Simulation summary

compound & system & theory & off-centre shift of iron relative to the lattice site [angstrom] \\
\hline
4H-carborundum & Fe$_{\mathrm{Si}}$, 4H polytype, silicon h site, +1 charge state with 1 unpaired spin & r2SCAN & 0.01 \\